LDA run on baddeleyite-type TiO2, (0 0 1) surface plane, film thickness 10.0 Å finished: E_vac − E_CBM = 5.3 eV; vs observed: TiO2 (rutile, P42/mnm): electron affinity = 4 eV